First-principles data

| Crystal | Symmetry | Case | Theory | Remark | Result | measured |
|---|---|---|---|---|---|---|
| trirutile Bi2MgO6(001) slab | - | 4.9 Å film | PBEsol+D3(BJ) | - | surface energy γ 2.1 J/m² | - |
| alpha-cristobalite SiO2 | P41212 | (101) surface, 12.3 Å film | PET-MAD-S 1.6+D3(BJ) (machine-learned potential) | - | surface energy γ 0.8 J/m² | SiO2 (phase not stated): mean surface energy = 0.287 J/m² |
| Sr2Bi2O7 | Imma | Y substituting for Sr (site 1 of 2), 1 in 8 | r2SCAN meta-GGA | - | computed maximum bandgap in the neighbourhood of the Fermi energy 0.651 eV; computed energy of the lowest unoccupied state relative to the highest occupied state 0.000 eV | - |
| hexagonal Sn3Pt2 | No. 194 | Ru atom occupying a Sn lattice site (10-fold site), 16.7% Ru | WC | - | mean density of states in a window of roughly ±0.4 eV centred on EF 0.649 states/eV per atom | - |
| tetragonal AlCoTi | No. 107 | neutral Co monovacancy, 27-atom cell, from the pure elements | HSE06 hybrid DFT | doubtful: it includes the strain energy of another functional's geometry | formation energy 0.9 eV | - |
| rhombohedral YNaK2Cl6 | No. 148 | - | r2SCAN meta-GGA | doubtful | electron effective mass m* 2.03 m_0 | - |
| orthorhombic Pt6Al6Nb3Ti | No. 25 | - | PET-OMAD-S (machine-learned potential) | - | aggregate shear-wave velocity VS 2.667 km/s; elastic-constant Debye temperature TD 356.7 K | - |
| triclinic Rh2BaSi9 | No. 2 | neutral Rh monovacancy (site 1 of 2), 48-atom cell, from the pure elements | optB88-vdW | doubtful: it includes the strain energy of another functional's geometry | formation energy 3.9 eV | - |
| orthorhombic Sn4Cu4PdNi7 | No. 47 | - | MACE-MPA-0 (machine-learned potential) | - | E_f -0.1 eV atom⁻¹ | - |
| monoclinic Ti2ScKO6(001) slab | No. 15 | 5.9 Å film | HISS | - | IP 7.4 eV | - |
| CsNiI3 | P63/mmc | (10-10) surface, 20.5 Å film | MS-PBEl | not the ground state | maximum atom-resolved spin moment 1.441 μB | - |
| tetragonal Ag4AuBa5 | No. 123 | neutral Ba-on-Au antisite defect, 40-atom cell | r2SCAN+SOC | - | mean density of states in a window of roughly ±0.4 eV centred on EF 0.789 states/eV per atom | - |
| rhombohedral Pt4Fe(10-11) slab | No. 166 | 9.4 Å film | r2SCAN meta-GGA | - | mean density of states in a window of roughly ±0.2 eV centred on EF 1.035 states/eV per atom; DOS spin polarization near EF -13.66 %; maximum atom-resolved spin moment 3.448 μB | - |
| monoclinic TiSn2Te5Se | No. 8 | - | HSE06 hybrid DFT | - | computed band gap 0.0 eV | - |
| MgY2Se3 | I4/mmm | (110) surface, 11.2 Å film | DFT (PBEsol) | - | work function Φ 2.9 eV | - |
| orthorhombic Ga2In2PdSr | No. 36 | - | r2SCAN meta-GGA | - | aggregate shear-wave velocity VS 1.949 km/s; elastic-constant Debye temperature TD 229.9 K | - |
| tetragonal Co2AlNb | No. 119 | - | r2SCAN+rVV10 | - | mean density of states in a window of roughly ±0.4 eV centred on EF 0.727 states/eV per atom | - |
| trigonal TiHf2SiC4(11-20) slab | No. 156 | 6.8 Å film | DFT (PBEsol) | - | IP 3.6 eV | - |
| monoclinic ordered Hf0.5Zr1.5CN | No. 12 | - | r2SCAN meta-GGA | - | volume 12 Å³/atom | - |
| Ti2RhS4 | C2/m | (110) surface, 9.7 Å film | DFT-LDA | - | work function Φ 5.0 eV | - |
| Au3Cu2 | I4/mmm | (110) surface, 4.0 Å film | HSE06 hybrid DFT | - | work function Φ 5.0 eV | - |
| Sr3Ca5 | R-3m | (11-20) surface, 8.0 Å film | DFT (PBEsol) | doubtful | mean density of states in a window of roughly ±0.2 eV centred on EF 1.374 states/eV per atom | - |
| thortveitite-type cobalt(II) pyroarsenate(110) slab | - | 5.0 Å film | r2SCAN meta-GGA | - | maximum atom-resolved spin moment 2.599 μB | - |
| tetragonal Pt2CoFe | No. 139 | neutral Fe monovacancy, 32-atom cell, from the pure elements | r2SCAN meta-GGA | - | formation energy 2.2 eV | - |